{"compound": "amorphous SiO2-PbO (molar ratio 48:52)", "method": "r2SCAN+rVV10", "remark": "a learned potential made the glass; this method failed its lab check; its conductivities tend to be low", "Allen-Feldman thermal conductivity at 600 K [W/m·K]": 0.463}
{"compound": "amorphous Si89Y11 oxide", "method": "r2SCAN+rVV10", "remark": "a learned potential made the glass; the cells have voids; this method failed its lab check; its conductivities tend to be low", "Allen-Feldman thermal conductivity at 100 K [W/m·K]": 0.436, "Allen-Feldman thermal conductivity at 150 K [W/m·K]": 0.597, "Allen-Feldman thermal conductivity at 200 K [W/m·K]": 0.709, "Allen-Feldman thermal conductivity at 250 K [W/m·K]": 0.791, "Allen-Feldman thermal conductivity at 400 K [W/m·K]": 0.938, "Allen-Feldman thermal conductivity at 500 K [W/m·K]": 0.993}